We ran HSE06 on ScAgO2 (P63/mmc) (at 8 GPa) and found that its computed smallest direct gap is 4.150 eV.